With r²SCAN, we obtain for TiSi2N4 [P63/mmc] a net magnetic moment μ of 0.0 μB/atom.
Calculations on Li11Mg2Ga5Al6O24 [P1] with r²SCAN yield a net magnetic moment μ of 0.0 μB/atom.
Calculations on orthorhombic KMg4P3 [No. 63] with r²SCAN yield a net magnetic moment μ of 0.0 μB/atom.
With r²SCAN+rVV10, we obtain for trigonal Au6KLi11Sn6 [No. 164] a net magnetic moment μ of 0.0 μB/atom.
With r²SCAN+rVV10, we obtain for monoclinic B6CsHf12S24Sc16 [No. 10] a net magnetic moment μ of 0.0 μB/atom.
Calculations on L12 Ni3Ge [Pm-3m] with r²SCAN+rVV10 yield a net magnetic moment μ of 0.0 μB/atom.
Calculations on rhombohedral B6Ba2MgO12 [No. 148] with r²SCAN yield a net magnetic moment μ of 0.0 μB/atom.
With r²SCAN+rVV10, we obtain for monoclinic NbO6Re [No. 11] a net magnetic moment μ of 0.0 μB/atom.
Calculations on tetragonal KLiTa4Te3 [No. 123] with r²SCAN yield a net magnetic moment μ of 0.0 μB/atom.
With r²SCAN, we obtain for rhombohedral Fe5MnSi4 [No. 166] (remark: the magnetic order is undecided) a net magnetic moment μ of 0.4 μB/atom.
Calculations on Rh5CuIn6 [Pmmn] with r²SCAN+rVV10 yield a net magnetic moment μ of 0.0 μB/atom.
With r²SCAN, we obtain for cubic Ir2La2O7 [No. 227] (remark: the magnetic order is undecided) a net magnetic moment μ of 0.0 μB/atom.
Calculations on cubic N4YZr3 [No. 221] with r²SCAN yield a net magnetic moment μ of 0.0 μB/atom.
With r²SCAN, we obtain for Pt4Sc3InO14 [R-3m] a net magnetic moment μ of 0.0 μB/atom.
Calculations on tetragonal CaGa6 [No. 123] with r²SCAN yield a net magnetic moment μ of 0.0 μB/atom.
With LAK, we obtain for Mg10Zn11Al2Si21P44 [C2] a net magnetic moment μ of 0.0 μB/atom.
Calculations on cubic F6KNb [No. 225] with PBEsol yield a net magnetic moment μ of 0.0 μB/atom.
Calculations on KLiGeAs2 [I-4m2] with r²SCAN yield a net magnetic moment μ of 0.0 μB/atom.
Calculations on rhombohedral Al4MnRh2 [No. 166] with r²SCAN yield a net magnetic moment μ of 0.0 μB/atom.
With r²SCAN+rVV10, we obtain for monoclinic AsBr3Rb4 [No. 4] a net magnetic moment μ of 0.0 μB/atom.
With r²SCAN+rVV10, we obtain for rhombohedral CaCl6Rb4 [No. 167] a net magnetic moment μ of 0.0 μB/atom.
With r²SCAN+rVV10, we obtain for trigonal BeCrO4 [No. 152] a net magnetic moment μ of 0.0 μB/atom.
With r²SCAN+U+rVV10, we obtain for trigonal AsHMnO3 [No. 162] (remark: the magnetic order is undecided) a net magnetic moment μ of 0.1 μB/atom.
Calculations on W7MoSe16 [P-6m2] with r²SCAN+rVV10 yield a net magnetic moment μ of 0.0 μB/atom.
With r²SCAN, we obtain for monoclinic GaInTa4Te4 [No. 12] a net magnetic moment μ of 0.0 μB/atom.
With r²SCAN, we obtain for tetragonal O18Ru4Ta5 [No. 136] (remark: the magnetic order is undecided) a net magnetic moment μ of 0.1 μB/atom.
With r²SCAN+rVV10, we obtain for tetragonal BaIn2Te4 [No. 82] a net magnetic moment μ of 0.0 μB/atom.
With r²SCAN, we obtain for trigonal InPd2Tl2 [No. 164] a net magnetic moment μ of 0.0 μB/atom.
Calculations on CoPd2 [P4/nmm] with r²SCAN (remark: the magnetic order is undecided) yield a net magnetic moment μ of 0.8 μB/atom.
Calculations on CaBi2O6 [P42/mnm] with r²SCAN+rVV10 yield a net magnetic moment μ of 0.0 μB/atom.
With r²SCAN+rVV10, we obtain for rhombohedral In3SSe4 [No. 166] (remark: the magnetic order is undecided) a net magnetic moment μ of 0.0 μB/atom.
Calculations on PtW7F48 [Pm] with r²SCAN+rVV10 (remark: the magnetic order is undecided) yield a net magnetic moment μ of 0.0 μB/atom.